DFT results

[r2SCAN meta-GGA] TaO₂ [I4₁/a]: static dielectric constant = 30.2
[r2SCAN meta-GGA] GeRuSe [Pmn2₁]: static dielectric constant = 30.7
[r2SCAN+U and HSE06] C-type Ce₂O₃: static dielectric constant = 16.8 [expt.: Ce2O3 (phase not stated): static permittivity = 12 (film, evaporated, high dielectric loss)]
[r2SCAN meta-GGA] Sn(SeO3)2 [Pa-3]: static dielectric constant = 6.5
[r2SCAN and HSE06] MnY₄OS₆ [P6₃mc]: static dielectric constant = 20.7
[r2SCAN meta-GGA] PbCaBa [Pnma]: static dielectric constant = 27.0
[r2SCAN meta-GGA] cotunnite-type PbF₂: static dielectric constant = 39.9 [expt.: PbF2 (fluorite, Fm-3m): static permittivity = 29 (single crystal, 298 K)]
[r2SCAN and r2SCAN+rVV10] SnSO₄ [P1̄]: static dielectric constant = 21.4
[r2SCAN+rVV10 and HSE06] Fe(SCN)2 [C2/m]: static dielectric constant = 6.4
[r2SCAN meta-GGA] MoMg₃O₆ [R3̄]: static dielectric constant = 27.1
[r2SCAN and r2SCAN+rVV10] GaSiTe [R-3m]: static dielectric constant = 10.7
[r2SCAN+U and HSE06] Ni3VO4(AsO4) [C2/m]: static dielectric constant = 8.6
[r2SCAN meta-GGA] ilmenite-type MgSiO₃: static dielectric constant = 9.2 [expt.: MgSiO3 (phase not stated): static permittivity = 6 (ceramic, at 1 MHz)]
[r2SCAN meta-GGA] Be₂LiNa₂F₇ [P4̄2₁m]: static dielectric constant = 6.4
[r2SCAN and r2SCAN+rVV10] CdZnTeSe [Cc]: static dielectric constant = 10.3
[r2SCAN and r2SCAN+rVV10] Ca4Bi2O [I4/mmm]: static dielectric constant = 25.2
[r2SCAN+U and HSE06] FeBF₅ [C2/c] (remark: has imaginary modes): static dielectric constant = 4.2
[r2SCAN and r2SCAN+rVV10] AgLaCaTe₃ [P2₁/m]: static dielectric constant = 15.2
[r2SCAN meta-GGA] CaRbH₃ [Pm3̄m]: static dielectric constant = 9.7
[r2SCAN and HSE06] GdNaGeO₄ [Pnma]: static dielectric constant = 8.7
[r2SCAN+U and HSE06] TiFeO₃ [P1]: static dielectric constant = 20.4
[r2SCAN and r2SCAN+rVV10] AgBaSb [P6₃/mmc]: static dielectric constant = 19.7
[r2SCAN and r2SCAN+rVV10] tetragonal BiOCl: static dielectric constant = 41.2
[r2SCAN meta-GGA] AlSrH₅ [Pbcm]: static dielectric constant = 13.7
[r2SCAN meta-GGA] Cu₂AgAsS₄ [I4̄2m]: static dielectric constant = 14.0
[r2SCAN meta-GGA] Ca2TiO4 [Fddd]: static dielectric constant = 10.0
[r2SCAN+U and HSE06] CrCaSi₄O₁₀ [P4/ncc]: static dielectric constant = 5.9
[r2SCAN meta-GGA] TaKB₂O₆ [Pmn2₁] (remark: has imaginary modes): static dielectric constant = 11.6
[r2SCAN meta-GGA] PtMgSr₃O₆ [R3̄c]: static dielectric constant = 11.7
[r2SCAN+U and HSE06] MnNaKO₂ [Cccm]: static dielectric constant = 12.6
[r2SCAN and r2SCAN+rVV10] Rb3TaS4 [Pnma]: static dielectric constant = 7.1
[r2SCAN and r2SCAN+rVV10] kawazulite (Bi₂Te₂Se): static dielectric constant = 60.4